Calculated properties

According to r²SCAN, cubic La<sub>4</sub>Ir<sub>7</sub>Ge<sub>6</sub> (Im-3m) has a Re(ε) at 633 nm of 18 and an imaginary relative permittivity (2nk) at 633 nm of 24.

At the r²SCAN level, tetragonal ordered ZrNiCuGa<sub>0.5</sub>Al<sub>0.5</sub> (P-4m2) shows a Re(ε) at 633 nm of 2.8 and an imaginary relative permittivity (2nk) at 633 nm of 15.

According to r²SCAN, Mn2CoAl (P4mm) has a Re(ε) at 633 nm of 6.8 and an imaginary relative permittivity (2nk) at 633 nm of 18.

According to r²SCAN, tetragonal Ti<sub>3</sub>IrGa<sub>2</sub> (P4/mmm) has a Re(ε) at 633 nm of -1.5 and an imaginary relative permittivity (2nk) at 633 nm of 24.

At the r²SCAN level, monoclinic Ca<sub>5</sub>Ag<sub>5</sub>Zn<sub>2</sub> (C2/m) shows a Re(ε) at 633 nm of -12 and an imaginary relative permittivity (2nk) at 633 nm of 9.4.

According to r²SCAN, monoclinic Y<sub>2</sub>Au<sub>6</sub>In (C2/m) has a Re(ε) at 633 nm of -7.5 and an imaginary relative permittivity (2nk) at 633 nm of 18.

According to r²SCAN, orthorhombic Ba<sub>2</sub>AuGa<sub>5</sub> (Cmcm) has a Re(ε) at 633 nm of 4.7 and an imaginary relative permittivity (2nk) at 633 nm of 23.

At the r²SCAN level, monoclinic LaZn<sub>11</sub>Ga (C2/m) shows a Re(ε) at 633 nm of -19 and an imaginary relative permittivity (2nk) at 633 nm of 46.